| compound | theory | remark | result |
|---|---|---|---|
| Pd7Se2(001) on SrS(100) | r²SCAN+rVV10 | this method failed a lab check: work of separation | work of separation 1.01 J/m² |
| GaAs(100) on ZnAs2(100) | r²SCAN+rVV10 | - | work of separation 1.15 J/m²; shortest distance across 2.41 Å; interface dipole 1.07 eV |